Simulation summary

[PBE0@PBE] Sn2ZrPtS4Se4, sheet, +1.5% uniaxial strain in its plane, at right angles to a shortest lattice vector: EA = 5.05 eV
[PBEsol] ScSbS3, sheet (remark: doubtful): EA = 4.14 eV
[PW91] WTe2, sheet: EA = 3.72 eV
[HSE06] TiSSe, sheet: EA = 5.51 eV
[HSE03] Mg2SnBr6, sheet, -0.8% biaxial strain in its plane: EA = 3.17 eV
[HSEsol] WO2, sheet: EA = 5.01 eV
[rVV10] SnPtSe4, sheet, +2.25% biaxial strain in its plane: EA = 4.76 eV
[SCAN] CrI3, sheet: EA = 4.23 eV